Relaxed structures from a DFT study of Cr on Al's site in Ga7AlAs8 (F-43m)

They can include metastable forms and reference structures, such as a clean host or a free molecule. Learned potentials proposed many of the starting structures, and made any amorphous part.

A periodic cell (Al3As32CrGa28, charge +3), relaxed in DD-RSH-CAM:
64
Lattice="0 11.3396 0 -11.3396 0 0 0 0 11.3396" pbc="T T T"
Al -0.007 5.676 0.016
Ga -2.823 8.513 0.007
Al -5.662 11.327 0.016
As -7.087 1.417 1.402
As -1.423 1.408 1.406
As -9.922 4.244 1.396
As -4.248 4.252 1.396
As -7.089 7.094 1.398
As -1.44 7.078 1.432
As -9.928 9.925 1.417
As -4.261 9.894 1.431
Ga -8.488 0.013 2.826
Ga -11.317 2.834 2.822
Ga -5.641 2.831 2.8
Ga -8.51 5.696 2.797
Ga 0 8.514 2.827
Ga -2.826 11.338 2.826
Ga -2.857 5.689 2.87
Ga -5.646 8.475 2.87
As -4.257 1.411 4.24
As -7.047 4.291 4.231
As -1.405 4.252 4.229
As -9.927 7.078 4.234
As -7.075 9.931 4.24
As -9.93 1.405 4.25
As -1.442 9.898 4.25
As -4.382 6.949 4.369
Ga -2.8 2.825 5.618
Ga -8.509 8.533 5.617
Ga -5.648 0.013 5.679
Ga -8.482 2.848 5.655
Ga -11.321 5.678 5.669
Ga -2.864 8.475 5.654
Al -0.004 11.332 5.656
Cr -5.779 5.549 5.81
As -7.088 1.421 7.076
As -1.41 1.413 7.083
As -9.913 4.247 7.075
As -4.214 4.263 7.074
As -7.071 7.119 7.064
As -1.409 7.088 7.067
As -9.921 9.919 7.075
As -4.238 9.924 7.075
Ga -8.494 0.015 8.494
Ga -2.814 0.011 8.508
Ga -11.322 2.85 8.498
Ga -5.644 2.837 8.511
Ga -8.494 5.691 8.505
Ga -2.798 5.706 8.515
Ga -11.328 8.517 8.495
Ga -5.636 8.54 8.514
As -9.929 1.409 9.905
As -4.255 1.394 9.928
As -7.091 4.243 9.905
As -1.407 4.256 9.919
As -9.938 7.08 9.926
As -4.252 7.092 9.917
As -7.09 9.936 9.919
As -1.414 9.912 9.917
Ga -11.33 0.007 11.334
Ga -8.499 2.835 11.323
Ga -2.813 2.844 11.331
Ga -5.653 5.688 11.333
Ga -8.502 8.527 11.326

A periodic cell (Al3As32CrGa28, charge -3), relaxed in DD-RSH-CAM:
64
Lattice="0 11.3396 0 -11.3396 0 0 0 0 11.3396" pbc="T T T"
Ga -2.842 2.834 0.004
Al -0.001 5.666 0.001
Ga -8.501 8.495 0.005
Ga -2.84 8.496 -0.001
Al -5.67 11.335 0.002
As -7.08 1.407 1.406
As -1.411 1.424 1.406
As -9.928 4.256 1.406
As -4.244 4.261 1.418
As -7.076 7.09 1.417
As -1.401 7.082 1.402
As -9.913 9.925 1.407
As -4.254 9.934 1.402
Ga -2.838 0.003 2.835
Ga -5.697 2.845 2.844
Ga -0.012 2.83 2.843
Ga -8.49 5.638 2.844
Ga -2.842 5.692 2.843
Ga -11.334 8.497 2.836
Ga -5.645 8.493 2.843
Ga -8.505 11.322 2.844
As -9.936 1.399 4.247
As -4.243 1.437 4.242
As -1.419 4.259 4.245
As -9.899 7.092 4.242
As -4.243 7.093 4.249
As -7.075 9.915 4.247
As -1.397 9.94 4.248
As -7.077 4.257 4.274
Ga -8.507 2.829 5.644
Ga -2.834 8.5 5.639
Ga -2.845 2.844 5.698
Cr -5.66 5.676 5.662
Ga -0.001 5.671 5.665
Ga -8.493 8.49 5.698
Ga -5.664 11.336 5.665
Al 0.001 11.336 5.668
As -7.072 1.431 7.071
As -1.404 1.408 7.077
As -9.906 4.264 7.071
As -4.275 4.256 7.078
As -7.08 7.061 7.079
As -1.419 7.092 7.076
As -9.927 9.933 7.078
As -4.244 9.916 7.074
Ga -8.497 0.005 8.495
Ga -11.332 2.839 8.495
Ga -5.648 2.827 8.509
Ga -2.846 5.638 8.487
Ga -8.51 5.688 8.508
Ga -5.697 8.49 8.488
Ga -0.009 8.493 8.504
Ga -2.843 11.326 8.503
As -9.912 1.425 9.912
As -4.249 1.397 9.935
As -7.075 4.262 9.905
As -1.402 4.26 9.923
As -9.938 7.087 9.936
As -4.242 7.093 9.898
As -7.076 9.934 9.923
As -1.412 9.923 9.913
Ga -8.498 2.838 11.334
Ga -5.666 5.669 11.337
Ga -0.001 11.335 11.337

A periodic cell (Al3As32CrGa28, charge +3, net moment 4 μB), relaxed in DD-RSH-CAM with forces of up to 0.10 eV/Å left:
64
Lattice="0 11.3396 0 -11.3396 0 0 0 0 11.3396" pbc="T T T"
Al -0.015 5.689 0.011
Ga -2.825 8.511 0.001
Al -5.646 11.321 0.011
As -7.084 1.405 1.396
As -1.418 1.414 1.417
As -9.931 4.251 1.396
As -4.244 4.255 1.408
As -7.081 7.092 1.409
As -1.432 7.086 1.43
As -9.922 9.917 1.417
As -4.25 9.904 1.43
Ga -8.496 0.013 2.821
Ga -11.323 2.84 2.822
Ga -5.635 2.821 2.798
Ga -8.515 5.7 2.798
Ga -2.846 5.687 2.846
Ga -5.648 8.49 2.847
Ga -0.001 8.509 2.827
Ga -2.826 11.335 2.827
As -4.252 1.41 4.249
As -7.129 4.206 4.177
As -1.408 4.254 4.242
As -9.925 7.085 4.249
As -7.082 9.928 4.241
As -1.432 9.904 4.249
As -9.945 1.391 4.253
As -4.303 7.032 4.304
Ga -8.512 2.824 5.647
Ga -2.801 2.823 5.634
Ga -8.513 8.535 5.635
Ga -2.845 8.49 5.65
Ga -5.667 0.01 5.664
Cr -5.734 5.601 5.728
Ga -11.325 5.669 5.664
Al -0.015 11.321 5.65
As -7.087 1.428 7.085
As -1.401 1.409 7.086
As -9.908 4.249 7.086
As -4.182 4.212 7.127
As -1.407 7.091 7.078
As -7.124 7.154 7.127
As -9.927 9.936 7.085
As -4.245 9.929 7.079
Ga -8.491 0.01 8.492
Ga -2.822 0.011 8.495
Ga -11.325 2.844 8.492
Ga -5.648 2.825 8.511
Ga -8.51 5.688 8.511
Ga -2.8 5.704 8.515
Ga -11.325 8.514 8.495
Ga -5.632 8.536 8.515
As -9.918 1.418 9.915
As -4.251 1.394 9.941
As -7.088 4.247 9.909
As -1.401 4.25 9.926
As -9.942 7.084 9.941
As -4.251 7.084 9.928
As -7.085 9.935 9.927
As -1.415 9.92 9.922
Ga -11.326 0.009 11.33
Ga -8.494 2.842 11.326
Ga -2.822 2.841 11.325
Ga -5.667 5.669 11.327
Ga -8.495 8.513 11.324

A periodic cell (Al3As32CrGa28, charge -3, net moment 4 μB), relaxed in DD-RSH-CAM:
64
Lattice="0 11.3396 0 -11.3396 0 0 0 0 11.3396" pbc="T T T"
Ga -2.838 2.836 0.004
Al -0.004 5.671 0.003
Ga -8.5 8.497 0.004
Al -5.665 11.332 0.002
Ga -0.002 11.333 0.001
As -7.085 1.4 1.39
As -1.414 1.419 1.412
As -9.936 4.25 1.389
As -4.248 4.255 1.422
As -7.081 7.088 1.422
As -1.399 7.089 1.399
As -9.916 9.922 1.413
As -4.248 9.937 1.399
Ga -2.84 0.004 2.84
Ga -5.711 2.832 2.83
Ga -0.005 2.835 2.837
Ga -8.504 5.625 2.83
Ga -2.842 5.71 2.841
Ga -11.332 8.495 2.84
Ga -5.626 8.494 2.84
Ga -8.5 11.33 2.837
As -9.943 1.392 4.249
As -4.248 1.432 4.248
As -7.107 4.229 4.212
As -1.423 4.254 4.247
As -9.903 7.087 4.248
As -4.238 7.098 4.237
As -7.081 9.913 4.247
As -1.399 9.937 4.247
Ga -8.497 2.839 5.616
Ga -2.841 8.494 5.625
Ga -2.831 2.832 5.711
Cr -5.677 5.66 5.677
Ga 0 5.665 5.67
Ga -8.504 8.505 5.711
Ga -5.671 11.335 5.67
Al -0.003 11.332 5.664
As -7.076 1.439 7.075
As -1.39 1.4 7.085
As -4.212 4.229 7.107
As -9.896 4.26 7.075
As -7.107 7.123 7.107
As -1.422 7.088 7.08
As -9.936 9.946 7.085
As -4.247 9.913 7.08
Ga -8.494 0.013 8.493
Ga -11.323 2.842 8.493
Ga -5.618 2.839 8.496
Ga -2.831 5.625 8.503
Ga -8.497 5.718 8.496
Ga -5.711 8.505 8.503
Ga -0.005 8.497 8.499
Ga -2.839 11.331 8.499
As -9.916 1.42 9.915
As -4.25 1.392 9.943
As -7.076 4.259 9.895
As -1.39 4.25 9.935
As -9.944 7.086 9.943
As -4.248 7.088 9.903
As -7.085 9.946 9.935
As -1.414 9.922 9.916
Ga -8.494 2.841 11.322
Ga -5.671 5.665 11.338
Ga -2.84 8.495 11.332

A periodic cell (Al3As32CrGa28, charge -1, net moment 4 μB), relaxed in HSE06 with forces of up to 0.11 eV/Å left:
64
Lattice="0 11.3396 0 -11.3396 0 0 0 0 11.3396" pbc="T T T"
Al -5.678 -0.001 0.011
Ga -8.495 2.833 0.003
Ga -2.838 2.82 0
Ga -5.673 5.669 0.005
Al -0.001 5.664 0.013
Ga -2.844 8.503 -0.001
Ga 0 11.332 0.004
As -7.077 1.43 1.438
As -1.415 1.41 1.424
As -9.926 4.245 1.413
As -4.241 4.253 1.419
As -7.092 7.097 1.417
As -1.409 7.085 1.4
As -9.918 9.921 1.427
As -4.257 9.935 1.407
Ga -2.844 0.003 2.84
Ga -11.331 2.826 2.845
Ga -8.52 5.668 2.828
Ga -2.818 5.694 2.83
Ga -5.634 8.496 2.833
Ga -0.01 8.505 2.834
Ga -8.497 11.338 2.85
Ga -5.682 2.876 2.872
As -4.228 7.091 4.21
As -9.922 1.407 4.268
As -4.256 1.424 4.267
As -1.416 4.244 4.252
As -7.125 4.295 4.257
As -9.936 7.092 4.253
As -7.083 9.904 4.256
As -1.413 9.933 4.252
Ga -2.834 8.484 5.633
Ga -2.826 2.833 5.703
Ga -8.5 2.851 5.658
Cr -5.658 5.681 5.693
Ga -0.007 5.668 5.673
Ga -8.521 8.504 5.691
Ga -5.67 11.329 5.675
Al -0.004 11.338 5.668
As -7.079 1.428 7.087
As -1.406 1.397 7.092
As -4.214 4.22 7.123
As -9.93 4.251 7.097
As -7.164 7.062 7.086
As -1.422 7.087 7.096
As -9.934 9.941 7.089
As -4.256 9.889 7.084
Ga -8.496 0.006 8.499
Ga -5.632 2.833 8.509
Ga 0.001 2.825 8.509
Ga -2.82 5.634 8.515
Ga -8.528 5.681 8.528
Ga -11.338 8.505 8.505
Ga -5.705 8.46 8.48
Ga -2.848 11.327 8.5
As -9.918 1.409 9.93
As -4.261 1.389 9.941
As -7.083 4.248 9.92
As -1.399 4.244 9.945
As -9.948 7.078 9.945
As -4.251 7.076 9.916
As -7.081 9.921 9.919
As -1.424 9.919 9.921
Ga -8.509 8.504 11.334

A periodic cell (Al3As32CrGa28, charge +1, atomic moments summing to 2 μB), relaxed in r2SCAN:
64
Lattice="0 11.3396 0 -11.3396 0 0 0 0 11.3396" pbc="T T T"
Al -0.008 5.681 0.004
Al -5.654 11.327 0.004
As -7.085 1.415 1.407
As -1.414 1.415 1.413
As -9.921 4.25 1.408
As -4.246 4.25 1.405
As -7.086 7.09 1.406
As -1.427 7.091 1.425
As -9.92 9.922 1.413
As -4.244 9.908 1.425
Ga -8.506 0.008 2.825
Ga -11.328 2.83 2.826
Ga -5.643 2.827 2.818
Ga -8.509 5.692 2.818
Ga -2.835 5.655 2.833
Ga -5.68 8.5 2.834
Ga 0 8.508 2.826
Ga -2.828 11.336 2.827
As -4.251 1.407 4.249
As -7.068 4.267 4.242
As -1.405 4.25 4.243
As -9.928 7.085 4.249
As -7.086 9.93 4.242
As -1.426 9.909 4.244
As -9.925 1.411 4.252
As -4.289 7.044 4.292
Ga -2.819 2.827 5.639
Ga -8.51 8.518 5.639
Ga -5.673 0.003 5.668
Ga -8.505 2.83 5.667
Ga -11.332 5.663 5.668
Cr -5.687 5.651 5.699
Ga -2.835 8.501 5.681
Al -0.008 11.328 5.657
As -7.086 1.421 7.084
As -1.412 1.418 7.088
As -9.915 4.249 7.084
As -4.236 4.263 7.075
As -7.074 7.101 7.075
As -1.404 7.088 7.081
As -9.919 9.924 7.088
As -4.248 9.932 7.081
Ga -8.502 0.004 8.501
Ga -2.827 0.004 8.504
Ga -11.332 2.833 8.501
Ga -5.67 2.829 8.507
Ga -8.507 5.666 8.507
Ga -2.817 5.697 8.509
Ga -11.332 8.509 8.504
Ga -5.638 8.519 8.509
As -9.92 1.415 9.92
As -4.25 1.412 9.921
As -7.087 4.249 9.916
As -1.412 4.247 9.916
As -9.924 7.086 9.921
As -4.253 7.083 9.93
As -7.088 9.924 9.916
As -1.411 9.924 9.922
Ga -11.334 0.002 11.336
Ga -8.503 2.833 11.333
Ga -2.827 2.83 11.329
Ga -5.673 5.663 11.335
Ga -8.505 8.508 11.329
Ga -2.828 8.508 11.337
